At the GGA-PBE level, ScPb2SbO6 (Imm2) (-2.4% biaxial strain in the (100) plane) shows a directional harmonic mean hole mass ⟨1/m$_{h}$*⟩⁻¹ of 0.617 m₀, a strain energy per atom of 11.74 meV atom⁻¹ and a direction-averaged in-plane stress σ$_{ip}$ (positive for tension) of -5.755 GPa.
At the PBE+D3(BJ) level, ordered MoSe$_{0.5}$Te$_{1.5}$ (#156) (+2% [11$\bar{2}$0] uniaxial strain) shows a unit-cell edge length a of 3.447 Å, a lattice parameter c of 13.40 Å, a calculated density of 7.777 g/cm^3, a mean nearest-neighbour (NN) spacing of 2.652 Å, a shortest Te–neighbor distance in the first coordination shell of 2.701 Å and a longest Te bond length in the first coordination shell of 2.727 Å.
According to GGA-PBE, ordered W$_{0.5}$Mo$_{0.5}$O$_{3}$ (#99) (remark: without LO-TO splitting) has a highest Γ-point phonon frequency of 986 1/cm.
At the rev-vdW-DF2 level, Mo$_{3}$VTe$_{8}$ (#187) (under biaxial strain of +3% in the (0001) plane) shows a volume of 26.3 Å³ per atom.
According to PET-OMAD-S (machine-learned potential), ordered InP$_{0.5}$Sb$_{0.5}$ (#160) (under biaxial strain of +1.6% in the (11$\bar{2}$0) plane) has a volume of 30.4 Å³ per atom.
According to rVV10, ordered W$_{0.25}$Mo$_{0.75}$Te$_{2}$ (#187) has a G$_{Hill}$ of 27.09 GPa, an aggregate Young's modulus Y (VRH) of 66.37 GPa, an elastic tensor component C$_{11}$ of 115.3 GPa, an elastic tensor component C$_{12}$ of 29.84 GPa and an elastic tensor component C$_{13}$ of 14.23 GPa.
According to MACE-MPA-0 (machine-learned potential), ZrNb$_{2}$MoN$_{4}$ (#10) (uniaxial [010] strain of +1.6%, laterally clamped) has a strain energy per atom of 4.154 meV atom⁻¹ and a stress along the uniaxial loading direction (positive for tension) of 7.251 GPa.
According to r²SCAN, LuScAlN$_{3}$ (#44) (remark: doubtful) has an electron band mass of 0.29 m₀.
At the optB88-vdW level, Mo4Se5Te3 (Cm) shows a directional harmonic mean hole mass ⟨1/m$_{h}$*⟩⁻¹ of 1.168 m₀.
At the rev-vdW-DF2 level, Cr$_{2}$PBr$_{2}$I (#25) (+4.5% shear, axes [100] and [001]) shows a mean nearest-neighbour (NN) spacing of 2.487 Å, a shortest P–neighbor distance in the first coordination shell of 2.330 Å and a longest P bond length in the first coordination shell of 2.339 Å.
At the r²SCAN level, NiSe (#131) shows an elastic tensor component C$_{13}$ of 85.53 GPa, an elastic tensor component C$_{33}$ of 191.9 GPa, an elastic tensor component C$_{44}$ of 5.85 GPa and a polycrystalline Poisson's ratio ν (Hill average) of 0.416.
At the r²SCAN level, Sr$_{3}$HfZr$_{2}$O$_{9}$ (#123) (uniaxial [001] strain of +2%, laterally clamped) shows a directional harmonic mean hole mass ⟨1/m$_{h}$*⟩⁻¹ of 1.327 m₀, a strain energy per atom of 5.566 meV atom⁻¹ and a stress along the uniaxial loading direction (positive for tension) of 6.368 GPa.
Measurements on ZnO (wurtzite, P63mc) find a formation enthalpy of -1.803 eV/atom. According to LDA, rock-salt ZnO (Fm-3m) (remark: doubtful: it includes the strain energy of another functional's geometry) has a formation enthalpy of -1.50 eV/atom.
According to r²SCAN, ordered Hf$_{0.75}$Ti$_{0.25}$N (#65) (under biaxial strain of -2% in the (100) plane) has a volume of 10.8 Å³ per atom.
At the rigid-ion Morse (force field) level, MgGeO$_{3}$ (#155) (under biaxial strain of +1.6% in the (11$\bar{2}$0) plane) shows a strain energy per atom of 5.642 meV atom⁻¹ and a direction-averaged in-plane stress σ$_{ip}$ (positive for tension) of 5.613 GPa.
At the GGA-PBE level, MgZnO2 (R-3m) (-1.5% biaxial strain in the (0001) plane, other dimensions held) (remark: without LO-TO splitting) shows a highest Γ-point phonon frequency of 539 1/cm.